Simulation summary

When NbW2MoSe8 (P3m1) (-1.2% biaxial strain in the (0001) plane) is calculated with PBE+D3(BJ), the strain perpendicular to the (0001) plane is 0.460 %. We ran PBEsol on Cu5FeSe6 (P3m1, trigonal) (+3% biaxial strain in the (0001) plane) and found that its strain perpendicular to the (0001) plane is -2.088 %. When CoCu2Al2 (R3m, rhombohedral) (+2% biaxial strain in the (0001) plane) is calculated with PBE, the strain perpendicular to the (0001) plane is -1.264 %. We ran r2SCAN on SnSi7 (P3m1, trigonal) (-1% biaxial strain in the (0001) plane) and found that its strain perpendicular to the (0001) plane is 0.362 %.